Simulation summary

| Formula | Symmetry | Case | Method | Remark | Result |
|---|---|---|---|---|---|
| AlFeSe4Sr | P4/nbm | external pressure of 2 GPa | WC | - | average DOS within approximately ±0.4 eV of the Fermi level 0.435 states/eV per atom; spin polarisation in the vicinity of the Fermi level -10.89 %; largest single-site spin moment (m_max) 3.250 Bohr magnetons |
| HfSe2SnTe2 | P3m1 | external pressure of 1.5 GPa | HSE06+D3(BJ) | - | average DOS within approximately ±0.4 eV of the Fermi level 0.133 states/eV per atom |
| CoIr7Ru4 | C2 | - | OFR2 | - | average DOS within approximately ±0.4 eV of the Fermi level 0.990 states/eV per atom |
| Mg3PdAu5Zn3 | Imm2 | +1% uniaxial strain along [100] | DFT-HSE06 | - | average DOS within approximately ±0.4 eV of the Fermi level 0.227 states/eV per atom; strain energy 0.656 meV atom⁻¹; longitudinal stress in uniaxial tension (+) or compression (−) 0.784 GPa |
| FeGa4 | P4/mmm | - | PBEsol+SOC | - | average DOS within approximately ±0.4 eV of the Fermi level 0.620 states/eV per atom; largest single-site spin moment (m_max) 1.417 Bohr magnetons; max. abs. orbital moment on a single atom 0.054 Bohr magnetons |
| Ge4Ru4Ti3 | Immm | - | DFT-r2SCAN | - | average DOS within approximately ±0.4 eV of the Fermi level 0.735 states/eV per atom |
| GeLa3S2 | C2/c | - | DFT-PBEsol | - | average DOS within approximately ±0.4 eV of the Fermi level 0.372 states/eV per atom; energy relative to the ordered Immm structure -0.728 meV atom⁻¹ |
| CuInSbTe4 | Imma | - | r2SCAN+D4 | - | average DOS within approximately ±0.4 eV of the Fermi level 0.524 states/eV per atom |
| 4Hc-Se2Ta | - | (0001) plane strained biaxially by -0.5% | rev-vdW-DF2 | - | average DOS within approximately ±0.4 eV of the Fermi level 0.672 states/eV per atom; strain energy 0.687 meV atom⁻¹; average in-plane stress (tensile positive) -1.040 GPa |
| C2Cr3N5Ti4 | R3m | - | rMS-RPBEl | - | average DOS within approximately ±0.4 eV of the Fermi level 0.407 states/eV per atom; spin polarisation in the vicinity of the Fermi level 25.16 %; largest single-site spin moment (m_max) 2.594 Bohr magnetons |
| CoSSe | Pmn21 | without spin polarization | optPBE-vdW | - | average DOS within approximately ±0.4 eV of the Fermi level 0.752 states/eV per atom |
| AsS5W | C2/c | at the lattice parameters of WPS5 | DFT-HSE06 | - | average DOS within approximately ±0.4 eV of the Fermi level 0.287 states/eV per atom |
| GdSn3 | P4/mmm | -1.5% uniaxial strain along [110] | DFT (LDA) | - | average DOS within approximately ±0.4 eV of the Fermi level 0.467 states/eV per atom; largest single-site spin moment (m_max) 7.277 Bohr magnetons |
| Au4GeSb2Sn | Imma | ordered Imma structure with 62% unlike-atom pairs | DFT-PBEsol | - | average DOS within approximately ±0.4 eV of the Fermi level 0.422 states/eV per atom; ω_max(Γ) of the simulation cell 148.0 cm⁻¹ |
| Eu4Ge4MgZn3 | Imm2 | - | DFT-r2SCAN | - | average DOS within approximately ±0.4 eV of the Fermi level 1.884 states/eV per atom; spin polarisation in the vicinity of the Fermi level 95.37 %; largest single-site spin moment (m_max) 6.497 Bohr magnetons |
| BaLuO8P2 | P-3m1 | +2% biaxial strain in (0001), no Poisson relaxation | HSE03+SOC | - | average DOS within approximately ±0.4 eV of the Fermi level 0.705 states/eV per atom; strain energy 6.659 meV atom⁻¹; average in-plane stress (tensile positive) 3.241 GPa |
| AlAsBN | P3m1 | - | optB88-vdW | - | average DOS within approximately ±0.4 eV of the Fermi level 0.182 states/eV per atom |
| TiNbSnS6 | P-31c | - | DFT (LDA) | doubtful: the average over energy may be far from the value at the Fermi level itself, and can even change the other way | average DOS within approximately ±0.4 eV of the Fermi level 0.277 states/eV per atom |
| Se8TaW3 | Imm2 | +0.5% uniaxial strain parallel to [100] | rev-vdW-DF2 | - | average DOS within approximately ±0.4 eV of the Fermi level 0.306 states/eV per atom; strain energy 0.231 meV atom⁻¹; longitudinal stress in uniaxial tension (+) or compression (−) 0.833 GPa |
| AlC3Hf4 | P63/mmc | (11-20) plane strained biaxially by +0.5% | DFT-r2SCAN | - | average DOS within approximately ±0.4 eV of the Fermi level 0.210 states/eV per atom; strain energy 0.913 meV atom⁻¹; average in-plane stress (tensile positive) 2.008 GPa |
| RhN2 | Pnnm | - | LAK | - | average DOS within approximately ±0.4 eV of the Fermi level 0.456 states/eV per atom |
| Co6Cu2IrRu6 | Cm | - | DFT-HSE06 | not the ground state | average DOS within approximately ±0.4 eV of the Fermi level 0.487 states/eV per atom; spin polarisation in the vicinity of the Fermi level -19.45 %; largest single-site spin moment (m_max) 2.333 Bohr magnetons |
| Mg4Sc6HfZr | I4/mmm | - | HLE17 | - | average DOS within approximately ±0.4 eV of the Fermi level 1.258 states/eV per atom |
| AsIn3Sb2 | P-3m1 | +0.8% uniaxial strain parallel to [0001] | DFT-PBEsol | - | average DOS within approximately ±0.4 eV of the Fermi level 0.526 states/eV per atom |
| In3PbRu2 | Pmma | - | DFT (LDA) | - | average DOS within approximately ±0.4 eV of the Fermi level 0.608 states/eV per atom |
| MnGa2Al6 | P-62c | - | DFT-PBEsol | - | average DOS within approximately ±0.4 eV of the Fermi level 0.309 states/eV per atom; G_VRH 63.74 GPa; aggregate Young's modulus Y (VRH) 156.5 GPa; elastic constant C11 206.6 GPa; elastic constant C12 62.20 GPa; elastic constant C13 57.76 GPa |
| Cd5S2Se2Te | P1 | ordered Cm structure with 58% unlike-atom pairs | DFT-HSE06 | - | average DOS within approximately ±0.4 eV of the Fermi level 0.058 states/eV per atom |
| Sn3As2Se6 | P-31m | - | DFT-HSE06 | - | average DOS within approximately ±0.4 eV of the Fermi level 0.134 states/eV per atom |
| Co6IrNi5 | Cmmm | - | N12 | - | average DOS within approximately ±0.4 eV of the Fermi level 1.296 states/eV per atom; spin polarisation in the vicinity of the Fermi level -53.00 %; largest single-site spin moment (m_max) 1.636 Bohr magnetons |
| Ta3Ti3WIr5 | Cmm2 | at 10 GPa | MS-B86bl | - | average DOS within approximately ±0.4 eV of the Fermi level 0.608 states/eV per atom |
| Fe2Mn2Ni3Pd | C2/m | - | DFT-PBEsol | - | average DOS within approximately ±0.4 eV of the Fermi level 0.972 states/eV per atom; largest single-site spin moment (m_max) 3.053 Bohr magnetons |
| Nb2PtTa8 | C2/m | - | LAK | - | average DOS within approximately ±0.4 eV of the Fermi level 0.851 states/eV per atom |